DFT results

## Cu₆AsN in Fm-3m, no. 225
GGA-PBEsol results
energy of formation: 0.45 eV per atom

## Y₃LuB₄ in Cm, no. 8
r2SCAN+D3(BJ) results
energy of formation: -0.48 eV per atom